First-principles data

detailed balance with unit sticking on optB88-vdW//rev-vdW-DF2 run on H2O adsorbed on Ru(0001) (remark: the same calculation in rev-vdW-DF2 missed its lab check on binding energies) finished: log₁₀ of the desorption rate coefficient in s⁻¹ at 200 °C = 9.0, log₁₀ of the desorption rate coefficient in s⁻¹ at 300 °C = 10.0, log₁₀ of the desorption rate coefficient in s⁻¹ at 400 °C = 10.6